According to v2-sregTM, a (101)-oriented surface of ZnIr2Sc3 (P4/mmm) (film thickness 6.1 Å) has a work function of 3.63 eV. According to MACE-MPA-0 (machine-learned potential), NbTaSc2O8 (P2) has a formation energy of -3.28 eV/atom. According to r²SCAN, the (001) surface of Hf2Zr2C3 (P-1) (5.6 Å film) has a mean distance to the nearest neighbour of 2.226 Å, a distance between the film's outermost nuclei of 3.910 Å and a shortest distance between two atoms of 2.213 Å. According to GGA-PBEsol, a substitutional Co impurity at the Ni site in CuNiTi4 (P4/mmm) (1 of 4 replaced) has a density of states within about 0.4 eV of the Fermi level of 0.775 states/eV per atom. According to r²SCAN, neutral interstitial P in PdRb2P2 (Cmcm) (vs. pure elements, 30 atoms/cell) has a formation energy of 0.43 eV. At the r²SCAN level, a neutral vacant Ti site (next to 4 C and 2 O) in Ti8C5O3 (R-3m) (32-atom supercell) shows a mean outward shift of the defect site's first shell of neighbours of 0.079 Å and a largest shift of a host atom of 0.116 Å. At the TM level, Au substituting for Zn (next to 8 Mg and 4 Zn) in Mg5Zn3 (C2/m) (1 in 12) (remark: doubtful: it includes the strain energy of another functional's geometry) shows a substitution energy of -1.05 eV. At the GGA-PBEsol level, an isolated sheet of ordered Sb2S0.5Te2.5 shows an ionization energy of 4.85 eV.